Simulation summary

Experimentally, MnTiO3 (R3c) has a = 5.205, c = 13.699 Å (II, 298 K) and a density of 4.68 g/cm³ (LiNbO3 structure (MnTiO3-II)).
Task: estimate the DFT (PBE) result for MnTiO3-II.
Answer: lattice parameter a 5.189 angstrom, lattice parameter c 14.02 angstrom, crystallographic density D_x 4.594 g/cm³ and mean NN distance 1.925 angstrom

Q: What does DFT (PBE) give for Li2HfWO6 (C2, monoclinic) (+1.6% strain applied along the [001] axis) (remark: doubtful)?
A: The effective mass of electrons is 4.28 m_e.

Task: estimate the r2SCAN meta-GGA result for LaRu3Si2 (P6/mmm, hexagonal).
Answer: density of states N(E) averaged over approximately E_F ± 0.2 eV 0.836 states/eV per atom

Q: What does GFN1-xTB (tight binding) give for In6P4SbAs (Cm, monoclinic)?
A: The lowest zone-center optical phonon frequency (negative if imaginary) is 24.41 cm⁻¹.

Q: What does LDA (VWN) give for In2AlNAs2 (P3m1, trigonal)?
A: The density of states N(E) averaged over approximately E_F ± 0.2 eV is 0.127 states/eV per atom.

Task: estimate the HSE06+D3(BJ)-ATM result for HfTi3O8 (C2/m, monoclinic) (-1.6% strain applied along the [001] axis).
Answer: calculated band gap 3.42 eV

Q: What does revTPSS give for SnGeSi2O8 (P3)?
A: The calculated direct gap E_g,dir is 3.784 eV.

Q: What does DFT (PBE) give for a 2D sheet of Sc2Ge2Se5 (+2% equibiaxial in-plane strain) (remark: doubtful)?
A: The harmonic average of the effective mass of holes over crystal directions is 0.390 m_e.